Co(CH3O3S)(H2O)5⁺ (aq), octahedral, quartet, ligand bound by 1 sulfuryl O; ligand, in any protonation state: methanesulfonate by ωB97M-V/SMD//B3LYP-D4 with no outer waters → Wiberg bond order from Co to the ligand's sulfuryl O 0.17, Co–O(H2O) WBI 0.16